First-principles data

Calculations on Ti3In (Pm-3n) with OFR2 yield a density of states within about 0.4 eV of the Fermi level of 1.410 states/eV per atom.